Calculated properties

At the DFT (PBEsol) level, monoclinic Mg3HgSe4 in Pm shows a mean electron mass of 0.14 m_e.